* gaseous InCl3: HSE06-D3(BJ)//r2SCAN+rVV10 (remark: only r2SCAN+rVV10 has a lab check's verdict) dimerization energy per dimer, negative if bound -1.30 eV
* gaseous AlCl3: HSE06-D3(BJ)//r2SCAN+rVV10 (remark: only r2SCAN+rVV10 has a lab check's verdict) dimerization energy per dimer, negative if bound -1.43 eV